DFT results

formula & symmetry & case & method & remark & result \\
\hline
intermetallic YHf$_2$Ni$_9$ & C2/m & neutral V$_{Ni}$ defect (site 2 of 3), 36-atom cell, from the pure elements & PET-OMat-S (machine-learned potential) & - & defect formation enthalpy ΔH$_f$ 1.00 eV \\
Ir5ZnAl4 & P4/mmm & (110) surface, 8.4 Å film & PBEsol & - & density of states within about 0.2 eV of the Fermi energy 0.520 states/eV per atom \\
CuMoO4 & Cmcm & (110) surface, 4.8 Å film & HSE06 & doubtful & net magnetic moment μ 0.17 Bohr magnetons per atom \\
YTaGe & I4/mmm & - & HSE12 & - & density of states within about 0.4 eV of the Fermi energy 0.602 states/eV per atom \\
scheelite-type YVO$_4$ & - & W$_{V}$ defect, 1 in 4 & v2-sregTM & - & total magnetic moment per cell 1.001 μB; highest spin moment of any atom 0.411 μB \\
As$_4$Se$_3$ & R$\bar{3}$m & Si$_{As}$ defect (3-fold site), 1 in 28 & rVV10 & - & cell length a 3.861 Å; c 38.98 Å; average distance from the dopant site to its 3 nearest neighbors 2.504 Å; per-atom volume change ΔV/V$_0$ -0.287 % \\
V$_6$GeAs & Pm$\bar{3}$ & - & MS2 & - & density of states within about 0.4 eV of the Fermi energy 1.033 states/eV per atom \\
ZrSi2-type HfSi$_2$ & - & Ga$_{Si}$ defect (next to 6 Hf and 2 Si), 2.78% Ga & PBEsol & - & density of states within about 0.4 eV of the Fermi energy 0.229 states/eV per atom \\
CdHg$_2$Se$_2$Te (110) & Cmc2$_1$ & 13.2 Å film & r2SCAN+D3(BJ)-ATM & - & electron affinity (EA) 4.60 eV \\
SrRhZnIn & R3m & (11-20) surface, 4.4 Å film & HSE06 & - & calculated energy band gap 0.00 eV \\
LiO (lithium oxide) & Pnma & (110) face, 7.9 Å film & LDA & - & ionization potential (IP) 4.77 eV \\
Y2Sb & I4/mmm & Bi substituting for Sb, 1 in 10 & PET-MAD-S 1.6 (machine-learned potential) & - & substitution energy 0.64 eV \\